pristine Mo(110), Cl atom (in Cl3Hf; bonded to Hf, and to Mo of the surface; one of 2 alike) of the adsorbed product of the step HfCl4 → HfCl3* + Cl*, 0.89 nm⁻² coverage / RPBE ΔSCF on r²SCAN+rVV10 geometries (remark: not checked against measurements; the product may have lower forms) / core-level Cl 2p3/2 binding-energy shift (relative to Cl bonded to Hf in gaseous HfCl4, after adding the adsorbate-free surface's work function) -2.35 eV
bare TiN(100), Cl atom (bonded to Ti of the surface) of reacted SiMe3Cl (split into C3H9Si (on N and Ti) and Cl (on Ti)), coverage 0.86 per nm² / PBEsol ΔSCF on r²SCAN+rVV10 geometries (remark: not checked against measurements; other products may be lower) / core-level Cl 2p3/2 binding-energy shift (relative to Cl bonded to Si in gaseous SiMe3Cl, after adding the adsorbate-free surface's work function) -4.25 eV
bare (-111) surface of monoclinic HfO2, Cl atom (in Cl4Si2; bonded to Si, and to Hf of the surface; one of 2 alike) of reacted Si2Cl6 (split into Cl4Si2 (on Hf and O) and 2 × Cl (on Hf)), 0.76 nm⁻² coverage / PBEsol ΔSCF on r²SCAN+rVV10 geometries (remark: not checked against measurements; other products may be lower) / core-level Cl 2p3/2 binding-energy shift (relative to Cl bonded to Si in gaseous Si2Cl6) -0.71 eV
Si(100)-p(2×2) (clean, buckled dimers), Cl atom (in Cl4Ta; bonded to Ta; one of 3 alike) of reacted TaCl5 (split into Cl4Ta (on Si) and Cl (on Si)), 0.85 nm⁻² coverage / PBEsol ΔSCF on r²SCAN+rVV10 geometries (remark: not checked against measurements; other products may be lower; less sure, as electrons probably drifted into a level that the hole pulls down) / core-level Cl 2p3/2 binding-energy shift (relative to Cl bonded to Ta in gaseous TaCl5, the mean over its unlike such atoms) -1.92 eV
a-Al2O3 functionalized with OH at 7.2 groups/nm², Cl atom (bonded to Zr; one of 3 alike) of intact adsorbed ZrCl4, 0.90 nm⁻² coverage / PBEsol ΔSCF on r²SCAN+rVV10 geometries (remark: not checked against measurements; one small patch, and a learned potential made the glass; the surface is metastable, as it has a lower form; a bond of the surface opens) / core-level Cl 2p3/2 binding-energy shift (relative to Cl bonded to Zr in gaseous ZrCl4) -2.91 eV
dried a-SiO2 with strained, exposed Si atoms and 1.4 free OH groups per nm², Cl atom (bonded to Al, and to Si of the surface) of intact adsorbed AlMe2Cl, 0.69 nm⁻² coverage / PBEsol ΔSCF on r²SCAN+rVV10 geometries (remark: not checked against measurements; one small patch, and a learned potential made the glass; the surface is metastable, as it has a lower form; at best metastable, as a reacted form is lower) / core-level Cl 2p3/2 binding-energy shift (relative to Cl bonded to Al in gaseous AlMe2Cl) 1.01 eV
pristine Cu(111), Cl atom (in CCl2; bonded to C, and to Cu of the surface; one of 2 alike) of reacted CCl4 (split into CCl2 (on Cu) and 2 × Cl (on Cu)), 1.14 nm⁻² coverage / r²SCAN ΔSCF on r²SCAN+rVV10 geometries (remark: not checked against measurements; other products may be lower) / core-level Cl 2p3/2 binding-energy shift (relative to Cl bonded to C in gaseous CCl4, after adding the adsorbate-free surface's work function) -2.36 eV / initial-state part of the Cl 2p3/2 shift (relative to Cl bonded to C in gaseous CCl4, after adding the adsorbate-free surface's work function) 1.00 eV / final-state (screening) part of the Cl 2p3/2 shift (relative to Cl bonded to C in gaseous CCl4, after adding the adsorbate-free surface's work function) -3.36 eV
bare Ru(0001), Cl atom (bonded to Hf) of intact adsorbed HfCl4, coverage 0.99 per nm² / PBEsol ΔSCF on r²SCAN+rVV10 geometries (remark: not checked against measurements) / core-level Cl 2p3/2 binding-energy shift (relative to Cl bonded to Hf in gaseous HfCl4, after adding the adsorbate-free surface's work function) -2.69 eV
clean RuAl(110) surface, Cl atom (in ClSi; bonded to Si) of reacted SiH2Cl2 (split into ClSi (on Ru), 2 × H (on Ru) and Cl (on Al and Ru)), 1.00 nm⁻² coverage / RPBE ΔSCF on r²SCAN+rVV10 geometries (remark: not checked against measurements; other products may be lower) / core-level Cl 2p3/2 binding-energy shift (relative to Cl bonded to Si in gaseous SiH2Cl2, after adding the adsorbate-free surface's work function) -2.62 eV
O-covered Ir(111) (0.25 ML, fcc sites, 2×2), Cl atom (bonded to Ir of the surface) of adsorbed atomic Cl, 0.98 nm⁻² coverage / r²SCAN ΔSCF on r²SCAN+rVV10 geometries (remark: not checked against measurements) / core-level Cl 2p3/2 binding-energy shift (relative to Cl bonded to H in gaseous HCl, after adding the adsorbate-free surface's work function) -4.86 eV / initial-state part of the Cl 2p3/2 shift (relative to Cl bonded to H in gaseous HCl, after adding the adsorbate-free surface's work function) -0.42 eV / final-state (screening) part of the Cl 2p3/2 shift (relative to Cl bonded to H in gaseous HCl, after adding the adsorbate-free surface's work function) -4.44 eV
pristine W(110), Cl atom (bonded to 3 W of the surface; one of 3 alike) of reacted SiCl4 (split into ClSi (on W) and 3 × Cl (on W)), 0.88 nm⁻² coverage / RPBE ΔSCF on r²SCAN+rVV10 geometries (remark: not checked against measurements; other products may be lower) / core-level Cl 2p3/2 binding-energy shift (relative to Cl bonded to Si in gaseous SiCl4, after adding the adsorbate-free surface's work function) -2.34 eV
bare, unpassivated amorphous InGaZnO4, Cl atom (bonded to Zr, and to In of the surface) of intact adsorbed ZrCl4, 0.86 nm⁻² coverage / PBEsol ΔSCF on r²SCAN+rVV10 geometries (remark: not checked against measurements; one small patch, and a learned potential made the glass) / core-level Cl 2p3/2 binding-energy shift (relative to Cl bonded to Zr in gaseous ZrCl4) -1.33 eV